Computed values

Compound & Case & Theory & Result \\
\hline
third intermediate in the aqueous cleavage of the Zr-O bond of ZrF3-OZr(OH)3 (a cluster model of ZrO2) by H2O2 (keeping its O-O bond) & 3 further explicit waters, etchant at 1 mol/L, a path on which the metal first binds the new group; at this point: with the bond whole and a new group other than water on the metal & B3LYP-D4/C-PCM & Zr-O distance (bond to the leaving group) 2.172 Å \\
first transition state (TS1) along the pathway by which HCl breaks the Zr–O bond of Zr(OH)$_{2}$F-OZr(OH)$_{3}$ (a cluster representing ZrO$_{2}$) in water & 3 further explicit waters, etchant at 1 mol/L, its parts already together, a path on which the metal first binds the new group; at this point: Zr-Cl forms & B3LYP-D4/C-PCM & Zr-O distance (bond to the leaving group) 2.133 Å; magnitude of the imaginary frequency 77 cm-1; Zr-Cl distance (forming bond) 3.330 Å; angle between the forming bond and the bond to the leaving group 70 degrees \\
first intermediate in the aqueous cleavage of the Zr-O bond of Zr(OH)3-OSi(OH)3 (a cluster model of a silicate of Zr) by HF2⁻ & 3 further explicit waters, etchant at 1 mol/L, a path on which the metal first binds the new group; at this point: with the bond whole and a new group other than water on the metal & B3LYP-D4/C-PCM & Zr-O distance (bond to the leaving group) 2.026 Å; Zr-F distance (new bond) 2.023 Å; angle between the new bond and the bond to the leaving group 165 degrees \\
first intermediate in the aqueous cleavage of the Zr-O bond of Zr(OH)3-OSi(OH)3 (a cluster model of a silicate of Zr) by H2O2 (keeping its O-O bond) & 3 further explicit waters, etchant at 1 mol/L, a path on which the metal first binds the new group; at this point: with the bond whole and a new group other than water on the metal & B3LYP-D4/C-PCM & Zr-O distance (bond to the leaving group) 2.043 Å \\
the intermediate in the aqueous cleavage of the Zr-O bond of ZrF3-OZr(OH)3 (a cluster model of ZrO2) by F⁻ & 3 further explicit waters, etchant at 1 mol/L, a path on which the metal first binds the new group; at this point: with the bond whole and a new group other than water on the metal & B3LYP-D4/C-PCM & Zr-O distance (bond to the leaving group) 2.189 Å \\
first transition state (TS1) along the pathway by which H$_{3}$PO$_{4}$ breaks the Zr–O bond of Zr(OH)$_{3}$-OZr(OH)$_{3}$ (a cluster representing ZrO$_{2}$) in water & 3 further explicit waters, etchant at 1 mol/L, a path on which the metal first binds the new group; at this point: Zr-O forms & B3LYP-D4/C-PCM & Zr-O distance (bond to the leaving group) 1.988 Å; magnitude of the imaginary frequency 93 cm-1; Zr-O distance (forming bond) 3.093 Å; angle between the forming bond and the bond to the leaving group 74 degrees \\
gaseous Zr(OEt)2⁺ & doublet, cation of: diethoxozirconium & ωB97X-D3(BJ) & Zr-O distance (center to ligand) 1.846 Å; O-Zr-O angle 113 degrees \\
the second transition state in the aqueous cleavage of the Zr-O bond of Zr(OH)3-OSi(OH)3 (a cluster model of a silicate of Zr) by HF with H3O⁺ & 3 further explicit waters, etchant at 1 mol/L, its parts already together, a path on which the metal first binds the new group; at this point: 2 H transfers & B3LYP-D4/C-PCM & Zr-O distance (bond to the leaving group) 2.220 Å; magnitude of the imaginary frequency 709 cm-1 \\